La(SO4)(OH) (P21/c): calculated and measured properties

Band gap: calculated: r²SCAN 5.34 eV; HSE 7.26 eV | lab: 5.18 eV (optical gap, powder, direct-gap extrapolation, UV-vis absorption)